ordered HgSe0.5S0.5 (P-4m2, tetragonal) was studied in r2SCAN+rVV10, where its atomic volume equals 27 Å³/atom.